Computed values

| Crystal | Space group | Case | experimental value | Theory | Calculated bandgap [eV] |
|---|---|---|---|---|---|
| Ce1 Co1 H1 Si1 | #129 | - | - | PBEsol | 0.00 |
| Lu2TaNbO8 | C2 | 1 + 1 superlattice | - | optB86b-vdW | 3.69 |
| aluminum selenide AlSe | #225 | - | - | MS-B86bl | 0.00 |
| C15 TaV<sub>2</sub> | - | - | band gap 0 eV (C-15, a metal, no gap) | PBEsol+DMFT | 0.00 |